TiSi2 (space group Fddd), randomly placed P atoms on Si sites, 6.2 per 100 lattice sites, or 9% of the Si sites / GGA-PBEsol / calculated density 4.22 g/cm³ / volume dilatation referred to a perfect lattice of as many sites (uncertain by no less than 0.5 percentage points) -0.6 %
reaction SiH2(OH)-SiH(SiH3)2 + HF (Si-Si cleavage, aqueous, Si cluster model), plus 3 explicit H2O, etchant conc. 1 M, proceeding associatively / ωB97M-V/SMD//B3LYP-D4 (remark: this method missed its lab check) / electronic energy of the reactant complex relative to the isolated reactants -34.2 kJ/mol / ΔE_elec of TS1 (Si–F formation, H transfer) vs. separated reactants -8.1 kJ/mol / electronic energy of the first intermediate (adduct) relative to the separated reactants -16.7 kJ/mol / electronic energy of the second transition state (Si–Si bond breaking) with respect to the isolated reactants 6.5 kJ/mol / electronic energy change from the isolated reactants to the second intermediate (bond cleaved, center bearing a new group) -3.4 kJ/mol / ΔE(TS3) vs. separated reactants (3 H transfers) 9.7 kJ/mol
amorphous SiO2 bearing 4.1 silicon-bound CH3 groups per square nanometer, C atom (bonded to 2 N, and to Si of the surface) of intact adsorbed 1,3-dimethylimidazol-2-ylidene, surface coverage 0.69 nm⁻² / r²SCAN ΔSCF on r²SCAN+rVV10 geometries (remark: its lab check passed, but had no case like this; one small patch, and a learned potential made the glass) / C 1s binding energy (referenced to the vacuum level of the adsorbate-free surface, calibrated to one measured line) 291.42 eV
clean Ru(0001) surface, reaction [C2H3O2]* + Ru(cymene)(chd) → [C2H3O2]Ru(cymene)* + chd (Ru(cymene)(chd) = (1,3-cyclohexadiene)(p-cymene)ruthenium) at a full inhibitor layer of acetic acid (bound by AcOH → C2H3O2* + ½ H2; 7.6 per nm²), A = 1.57 nm², P = 10 Pa / transition-state theory on rev-vdW-DF2//r²SCAN+rVV10 (remark: not checked against measurements; from a constrained structure, not a true saddle; the constraint may raise the top; with estimated vibrations) / Arrhenius Ea of the reaction from the adsorbed state at 250 °C 3.06 eV / log10 of the rate constant from the adsorbed state in s⁻¹ at 250 °C -17.2 / log10 of the reactive uptake coefficient at 250 °C -33.0
reaction Rh(CH3C(O)CHC(CH2)O)(acac)* → Rh(acac)* + CH3C(O)CHC(CH2)O* on Rh(111) precovered with 2.5 I per nm², 1.57 nm² cell, acac: acetylacetonate / optB88-vdW//rev-vdW-DF2 (remark: this method puts whole depositions too far uphill) / reaction energy for separately adsorbed reactants and products 0.51 eV
antiferroelectric PbZrO3, Gd_Zr / DD-RSH-CAM (remark: this charge state isn't settled) / shortest Gd–O bond length, q = +1 2.22 Å / Gd off-site displacement, q = +1 0.08 Å / shortest Gd–O bond length, q = -1 2.18 Å / Gd off-site displacement, q = -1 0.06 Å
amorphous Si3N4 surface with 4.3 NH2 nm⁻² and 4.3 NH nm⁻², reaction Ru(PhEt)(Et-chd) → Ru(PhEt)* + Et-chd (Ru(PhEt)(Et-chd) = (1-ethyl-1,4-cyclohexadiene)(ethylbenzene)ruthenium) at a full inhibitor layer of acetic acid (bound by AcOH + NH2* → C2H3O2* + NH3; 4.3 per nm²), less one molecule per cell,, A = 1.16 nm², P = 10 Pa / transition-state theory on HSE06-D3(BJ)//r²SCAN+rVV10 (remark: not checked against measurements; from a constrained structure, not a true saddle; its edge-sharing tetrahedra may be unusually reactive; one patch of a glass that a learned potential made; the slab has a lower form; with estimated vibrations) / log10 of the reactive uptake coefficient at 250 °C -16.4
Ti3AlC2 MAX phase / r²SCAN (remark: not checked against measurements) / C p contribution to the projected density of states at the Fermi level 4 %
gaseous Pt(iPr-fmd)2, iPr-fmd: N,N'-diisopropylformamidinato / PBE0-D3(BJ) / shortest center-to-ligand Pt-N distance 2.038 Å / maximum Pt-N distance between the central atom and its ligands 2.067 Å / intrinsic atomic orbital charge on the central Pt 0.61 e / QTAIM charge on the central Pt 0.73 e
two-atom system of uncharged Sr and Tl in free space, in the lowest electronic state located / scalar-relativistic r²SCAN / splitting between the two lowest-energy electron configurations found (R = 0.35 Å) 0.36 eV / splitting between the two lowest-energy electron configurations found (R = 0.4 Å) 0.29 eV / splitting between the two lowest-energy electron configurations found (R = 0.6 Å) 0.10 eV / splitting between the two lowest-energy electron configurations found (R = 0.7 Å) 0.08 eV / splitting between the two lowest-energy electron configurations found (R = 0.8 Å) 0.59 eV / splitting between the two lowest-energy electron configurations found (R = 0.9 Å) 0.69 eV
a-InGaZnO (In:Ga:Zn = 4:1:1), O atom (bonded to 3 In and 1 Zn; 2.53 Å from the defect) at interstitial H (charge +1; as a hydroxyl; nearest metals Zn at 2.4 Å, In at 2.5 Å, In at 2.6 Å, In at 2.7 Å and In at 2.7 Å) / r²SCAN (remark: not checked against measurements; a learned potential made the glass; without the cell's charged background, about 0.2 eV higher per unit of positive charge; with the core hole its sign may differ) / O 1s XPS binding energy shift (initial-state approximation) referenced to the mean of all O sites in the defect-free film 0.12 eV / initial-state chemical shift of the O 1s XPS binding energy from the same atom's defect-free value -0.06 eV
wurtzite-type AlN containing Si at 6.25% of cation sites and charge-balancing cation vacancies at 2.08% of cation sites, (0001) film, -3% biaxial strain, one Al44Si3N48 SQS / r²SCAN (remark: the same calculation in r2SCAN+rVV10 missed its lab check) / ε∞ (E ⊥ c) 4.13 / extraordinary component of the high-frequency dielectric tensor, E ∥ c 4.39
dipolar dissociation (DD) channel e⁻ + GeCl3 → Cl⁻ + [GeCl2]⁺ + e⁻ (gas phase) / B2GP-PLYP-D3(BJ)//ωB97X-D3(BJ) (remark: not checked against measurements) / 0 K thermochemical threshold energy 8.49 eV
ion-pair production in the gas phase (e + [NbCl5]2 → NbCl5⁺ + NbCl5⁻ + e) / r²SCAN-D4//ωB97X-D3(BJ) (remark: not checked against measurements) / 0 K thermochemical threshold energy 7.53 eV
gas-phase dissociative ionization e⁻ + Cu(nacnac)(CO) → Cu(CO)⁺ + nacnac + 2 e⁻, nacnac: N,N'-dimethyl-2,4-pentanediiminato / r²SCAN-D4//ωB97X-D3(BJ) (remark: not checked against measurements) / 0 K thermochemical threshold energy 11.66 eV
a shorted capacitor of tetragonal (P4mm) PbTiO3 (001) between Pt(001) electrodes, 17 cation planes thick, ending in PbO, fcc Pt strained to fit the film, abrupt single-domain model / RPBE on r²SCAN+rVV10 geometries (remark: the same calculation in HSE06 missed its lab check) / φBn at the interface where P points from the electrode into the film 1.14 eV / Schottky barrier for electrons ΦBn (P toward the contact) 0.74 eV / depth of the valence-band maximum below the electrode Fermi level (P away from the interface) 0.64 eV / hole Schottky barrier height with polarization pointing toward the interface 1.04 eV
a-InGaZnO (In:Ga:Zn = 2:1:2), O atom (bonded to 1 In and 3 Zn; 3.98 Å from the defect) at interstitial H (charge -1; as H on metal; nearest metals Zn at 1.6 Å, In at 2.1 Å, Zn at 2.5 Å, Ga at 2.5 Å and Zn at 3.2 Å) / r²SCAN (remark: such values missed their lab check; a learned potential made the glass; usually not the lowest form at this charge; includes a lasting rearrangement of the glass) / nuclear quadrupole coupling constant C_Q of ¹⁷O 1.94 MHz / ηQ 0.38
a free-standing (110) film of 8 cation layers cut from cubic (fluorite, Fm-3m) CeO2, at -2% biaxial strain, bare / PBEsol on r²SCAN+rVV10 geometries (remark: not checked against measurements) / γ_surf (mean of both faces, relative to the equally strained crystal) 1.14 J/m2 / energy relative to the bulk cubic (fluorite, Fm-3m) phase without strain 372.4 meV per cation / energy of the equally strained crystal that it was cut from relative to the bulk cubic (fluorite, Fm-3m) phase without strain 16.1 meV per cation / magnitude of the vacuum potential step across the slab 0.00 eV
a-InGaZnO (In:Ga:Zn = 3:1:1), In atom (bonded to 5 O at 2.06 to 2.19 Å), melt-quench model no. 1, without defects / HSE06 on r²SCAN geometries (remark: such values missed their lab check, which had only other elements; a learned potential made the glass; the sign means little, as η is near 1) / ¹¹⁵In NMR quadrupolar coupling parameter C_Q -108 MHz
Co (space group P63/mmc), (0001) cleavage through a layer of substitutional Nb on Co sites, Γ_Nb = 4.78 nm⁻² (1 per 4 primitive 2D cells), cell charge q = 0, cleavage between atomic planes spaced by 1.98 Å, pre-cleavage state with Nb in the host / GGA-PBEsol / Nb Bader charge 1.03 e / minimum Nb-Co distance 2.457 Å / magnetic moment on the Nb atom 0.40 μ_B / out-of-plane expansion at the sheet 0.15 Å
vacancy on the Cu sublattice at the Al/Cu-terminated (20-1) facet of CuAl (C2/m), lowest-energy (1×1) reconstruction found, cell with β = 125° / GGA-PBEsol (remark: the same calculation in r2SCAN missed its lab check on pure metals' adatoms; a lower path may exist; this form of the face wouldn't be stable in equilibrium) / barrier height for migration crosswise to [0-10] 1.56 eV
underdense amorphous InGaZnO4 of density 5.24 g/cm³, O atom (bonded to 1 In, 1 Ga and 1 Zn; 2.69 Å from the defect) at an O vacancy (charge 0; the missing O was bonded to 1 In, 1 Ga and 1 Zn; nearest metals In at 1.4 Å, Ga at 1.4 Å, Zn at 2.6 Å, Zn at 3.4 Å and Zn at 3.5 Å) / r²SCAN (remark: not checked against measurements; a learned potential made the glass; with the core hole its sign may differ) / O 1s XPS binding energy shift (initial-state approximation) referenced to the mean of all O sites in the defect-free film -0.11 eV / initial-state chemical shift of the O 1s XPS binding energy from the same atom's defect-free value 0.17 eV
gold adatom on palladium (111) / GGA-PBEsol / adatom–Pd bond length (shortest) at the lowest-barrier diffusion transition state 2.57 Å / elevation above the unadsorbed surface's outermost atom at the activated state of the easiest hop 2.05 Å / Bader partial charge at the lowest-barrier hop's transition state -0.10 e / absolute value of the Hirshfeld-projected spin moment on the adatom, easiest-hop TS 0.00 μ_B
NO adspecies on the Al termination of RuAl(100) / detailed balance with unit sticking on rev-vdW-DF2 (remark: this method missed its lab check on binding energies) / log₁₀ of the desorption rate coefficient in s⁻¹ at 200 °C -17.6 / log₁₀ of the desorption rate coefficient in s⁻¹ at 300 °C -11.6 / log₁₀ of the desorption rate coefficient in s⁻¹ at 400 °C -7.3